NbN in Fm-3m, under a constant hydrostatic tension of 2 GPa, in shear on (110) along [1-10], other stresses relaxed, stress and strain counted from the hydrostatic state / r2SCAN (remark: in r2SCAN the structure is unstable, or nearly so, even before it's strained) / strain normal to the plane (at 1.4% shear strain) 0.0 % / strain normal to the plane (at 3.5% shear strain) 0.3 % / strain normal to the plane (at 7% shear strain) 1.3 % / strain normal to the plane (at 10.5% shear strain) 2.7 % / strain normal to the plane (at 14% shear strain) 4.5 % / strain normal to the plane (at 17.5% shear strain) 6.8 %
In in I4/mmm, body-centred tetragonal structure, in shear on (011) along [11-1], other stresses relaxed / r2SCAN (remark: in r2SCAN the structure is unstable, or nearly so, even before it's strained) / strain normal to the plane (at 1.4% shear strain) -0.2 % / strain normal to the plane (at 2.4% shear strain) -0.2 % / strain normal to the plane (at 3% shear strain) -0.1 % / strain normal to the plane (at 3.5% shear strain) -0.1 % / strain normal to the plane (at 3.9% shear strain) -0.1 % / strain normal to the plane (at 4.4% shear strain) -0.1 %